Computed values

- non-crystalline In2O3, In atom (bonded to 5 O at 2.06 to 2.18 Å), defect-free, melt-quenched sample 1: LAK on r2SCAN geometries (remark: such values missed their lab check, which had only other elements; a learned potential made the glass) quadrupole coupling C_Q of ¹¹⁵In 198 MHz
- titanium(II) fluoride (TiF2) (#225): r2SCAN+rVV10//rev-vdW-DF2 (remark: not checked against measurements; open d shells are described poorly without a U) formation energy -3.3 eV per atom
- K–Ir pair (neutral atoms, isolated), lowest electronic state found, interaction energy divided by the bare nuclear Coulomb repulsion: scalar-relativistic r2SCAN (remark: not checked against measurements; lacks spin-orbit coupling, which matters here) screening function (1 Å apart) 0.00661, screening function (1.1 Å apart) 0.00454, screening function (1.2 Å apart) 0.00311, screening function (1.3 Å apart) 0.00209, screening function (1.4 Å apart) 0.00138, screening function (1.5 Å apart) 0.000872
- electron-impact ion-pair formation from gas-phase ZrF4(PH3) producing ZrF4⁻ and PH3⁺: ωB97M-V//ωB97X-D3(BJ) (remark: not checked against measurements) thermochemical threshold energy at 0 K 9.65 eV
- rutile TiO2 with 1 Ti replaced by Sn in a supercell of 8 formula units, epitaxial (001) film, 0% in-plane biaxial strain, C2/m symmetry: HSE06 on r2SCAN+rVV10 geometries (remark: not checked against measurements) calculated band gap 3.5 eV
- dissociative electron attachment to gas-phase GeCl3I yielding GeCl3⁻ + I: r2SCAN-D4//ωB97X-D3(BJ) (remark: not checked against measurements) thermochemical threshold energy at 0 K -1.28 eV
- gaseous NiHF, name: fluorohydridonickel: r2SCAN-D4//ωB97X-D3(BJ) (remark: not checked against measurements; not a one-electron transition, so may not be a spectrum's first strong band) vertical ionization energy 11.27 eV
- amorphous ternary oxide containing indium and gallium in a mole ratio of 2 to 1, O atom (bonded to 2 In and 2 Ga; 3.19 Å from the defect) at interstitial H (charge -1; as a hydroxyl; nearest metals In at 2.4 Å, In at 2.6 Å, In at 2.7 Å, In at 2.8 Å and Ga at 3.1 Å): HSE06 on r2SCAN geometries (remark: such values missed their lab check; a learned potential made the glass; metals trap two of the electrons, and in HSE06 such forms are almost never as stable as charge +1) quadrupole coupling C_Q of ¹⁷O 2.34 MHz
- SrHg2Sn2 (C2/m), r2SCAN structure, axes b < c < a: PBEsol + Boltzmann transport with a constant mean free path (remark: not checked against measurements) transverse orbital magnetoresistance Δρ/ρ (averaged over three axes, with field times mean free path at 100 T nm) 4.6 %, transverse orbital magnetoresistance Δρ/ρ (averaged over three axes, with field times mean free path at 1000 T nm) 100 %, longitudinal orbital magnetoresistance Δρ/ρ (averaged over three axes, with field times mean free path at 100 T nm) 2.2 %, longitudinal orbital magnetoresistance Δρ/ρ (averaged over three axes, with field times mean free path at 1000 T nm) 32 %
- amorphous SiO2 with 4.1 OH per nm², HfCl4 adsorbed on a full inhibitor layer of 2,2,6,6-tetramethyl-3,5-heptanedione (enol) (bound by Hthd + OH* → C11H19O2* + H2O; 1.4 per nm²), less one molecule per cell,, 1.45 nm² cell: transition-state theory on r2SCAN+rVV10 (remark: not checked against measurements; one patch of a glass that a learned potential made; the slab has a lower form; with estimated vibrations) Arrhenius activation energy of molecular desorption (250 °C) 1.46 eV, log10 of the prefactor of molecular desorption in s⁻¹ (250 °C) 17.7, log10 of the rate constant of molecular desorption in s⁻¹ (150 °C) 0.3, log10 of the rate constant of molecular desorption in s⁻¹ (250 °C) 3.6, log10 of the rate constant of molecular desorption in s⁻¹ (350 °C) 5.9
- Mg/Mo co-doped tetragonal ZrO2 (P42/nmc) with 3.12% Mg and 3.12% Mo on the cation sites, unstressed, disorder represented by a single Zr30MgMoO64 quasirandom cell: LDA (remark: not checked against measurements) shortest edge of the pseudocubic cell 5.031 Å, middle edge of the pseudocubic cell 5.032 Å, longest edge of the pseudocubic cell 5.106 Å
- gallia (Ga2O3) (#12), shear displacement by [010] across the (-201) plane, glide-plane interlayer distance 1.07 Å, b the shortest and a the longest cell axis: LDA on r2SCAN geometries (remark: not checked against measurements) unstable stacking fault energy (relaxed only along the normal) 1268 mJ/m²
- SiHCl* dissociation to SiH* + Cl* at the (0001) surface of ruthenium: rev-vdW-DF2 (remark: this method missed its lab check; the barrier may be far too high, as the path may not begin at the reactant's lowest pose) activation barrier from the adsorbed reactant 0.34 eV
- diamond cubic elemental silicon, N_Si–C_Si pair, charge -1, C3v symmetry, local vibrational mode: the 2nd highest of 2, 2-fold degenerate: r²SCAN share of the mode's kinetic energy (on the defect's N) 0.79, share of the mode's kinetic energy (on a Si 1.83 Å from the defect's N, the highest in share of 3 such) 0.07, share of the mode's kinetic energy (on a Si 1.83 Å from the defect's N, the 2nd highest in share of 3 such) 0.07, share of the mode's kinetic energy (on a Si 1.83 Å from the defect's N, the 3rd highest in share of 3 such) 0.07
- amorphous HfO2 with 6.7 OH/nm², reaction OH* + Si(nBu)(OH)3 → C4H11O3Si* + H2O (Si(nBu)(OH)3 = butyltrihydroxysilane), 1.19 nm² supercell: r2SCAN+rVV10 (remark: not checked against measurements; one patch of a glass that a learned potential made) reaction energy (from the separated reactants to the adsorbed products) -2.07 eV, reaction energy (from the separated reactants to the separated products) -1.00 eV, desorption energy of the gaseous product 1.08 eV
- the gas-phase dissociation B(OiPr)3 → B(OiPr)2 + OiPr: ωB97M-V//ωB97X-D3(BJ) (remark: not checked against measurements) bond dissociation energy at 0 K 5.90 eV